DFT results

hybrid DFT (HSE06) gives a chlorine interstitial defect in gamma-InSe a nearest-neighbour Cl–In distance, charge state +1 of 2.48 angstrom and a nearest-neighbour Cl–In distance, charge state -1 of 2.80 angstrom.